Simulation summary

Crystal	System	Functional	Remark	Result
hydroxylated (-111) surface of monoclinic ZrO2 with 4.5 bridging OH groups per nm²	Ru atom (bonded to 10 C) of intact adsorbed Ru(EtCp)2, coverage 0.75 per nm²	PBEsol ΔSCF on r²SCAN+rVV10 geometries	not checked against measurements; less sure for a transition metal in a compound	core-level Ru 3d5/2 binding-energy shift (relative to Ru bonded to 10 C in gaseous Ru(EtCp)2) -0.51 eV
bare (110) face of In0.5Ga0.5As	Ru atom (bonded to 4 O, and to As of the surface) of intact adsorbed RuO4, coverage 0.69 per nm²	r²SCAN ΔSCF on r²SCAN+rVV10 geometries	not checked against measurements; the alloy is an ordered stand-in; a bond of the surface opens; less sure, as electrons probably drifted into a level that the hole pulls down; less sure for a transition metal in a compound	core-level Ru 3d5/2 binding-energy shift (relative to Ru bonded to 4 O in gaseous RuO4) -7.09 eV; final-state (screening) part of the Ru 3d5/2 shift (relative to Ru bonded to 4 O in gaseous RuO4) -3.37 eV